First-principles data

1. Cs$_3$Zn$_3$BiP$_2$ in Cmcm, (112) slab: r2SCAN surface energy 0.3 J/m²
2. SrCe2O4 in I-42d, neutral Sr vacancy, Sr-rich: r2SCAN formation energy 1.5 eV
3. Na$_2$Sc$_{24}$Sb$_6$N$_{21}$ in P$\bar{3}$1m: r2SCAN bulk modulus 125 GPa
4. BaSnO$_2$ in P2$_1$/c: r2SCAN shear modulus 25 GPa, Young's modulus 66 GPa
5. Th3Co in Pnma, interstitial N: r2SCAN change of the cell's net moment with one N atom added 0.00 μB
6. BaTa$_2$O$_3$(PO$_4$)$_2$ in R$\bar{3}$m: r2SCAN theoretical band gap 3.3 eV
7. Ruddlesden-Popper Ca$_3$Ti$_2$O$_7$, Na incorporated on the Ca sublattice: the study of a defect (r²SCAN, against HSE06's band edges) dopant's formation energy in mid-gap 0.27 eV
8. GaF$_3$ (gallium trifluoride) in R$\bar{3}$c: HSE06 theoretical least direct gap 7.45 eV; vs experiment: band gap = 9.8 eV
9. TiTaW$_2$C$_4$ in P$\bar{3}$m1: r2SCAN volume 10 Å³ per atom
10. Ir$_8$B$_8$I in C2/m: r2SCAN magnetic moment 0.0 μB per atom
11. MgBeSe$_2$ in Pna2$_1$, As incorporated on the Se sublattice: the study of a defect (r²SCAN, against HSE06's band edges) defect's formation energy in mid-gap, under the growth that favours it 0.60 eV
12. HoErWB$_6$ in P6mm, (10$\bar{1}$2) slab: r²SCAN+rVV10 surface energy 2.7 J/m²
13. La$_2$Gd$_4$O$_9$ in C2/m: HSE06 (remark: the magnetic order is undecided) largest atomic moment 6.87 μB, magnetisation 0.00 T, lead of parallel spins over the best other order -2 meV per magnetic atom
14. Be$_2$PoTe in P$\bar{4}$m2: HSE06 theoretical band gap 2.1 eV
15. (SF$_6$)(F$_2$) in C2/c, (10$\bar{1}$) slab: r²SCAN+rVV10 surface energy 0.1 J/m²
16. LiFeO$_2$ (lithium iron(III) oxide) in Cmc2$_1$, (010) slab: r2SCAN work function 4.3 eV
17. Al$_2$Si$_{34}$C$_{35}$O in Fmm2: r2SCAN volume 10 Å³ per atom
18. Nb$_3$C$_2$HS in P$\bar{3}$m1, (0001) slab: r2SCAN surface energy 0.0 J/m²
19. Na7Pr16CuGeRu7O48 in #2: r2SCAN (remark: 4f moments left out; the magnetic order is undecided) largest atomic moment 1.59 μB, magnetisation 0.02 T
20. Bi$_2$Ge$_2$S$_5$ in P$\bar{3}$m1: r²SCAN+D4 density 5.65 g/cm³, energy above competing phases 90 meV/atom
21. La$_2$ReO$_4$Cl$_2$ in Cmmm: HSE06 theoretical band gap 2.0 eV
22. Ba6Al12O23(O2) in C2: HSE06 theoretical least direct gap 5.85 eV, theoretical band gap with spin-orbit coupling 5.85 eV
23. Zr$_2$O$_3$ (zirconium sesquioxide) in P$\bar{4}$m2: PBEsol bulk modulus 250 GPa
24. LaY3N4 in P4/nmm: PBEsol bulk modulus 129 GPa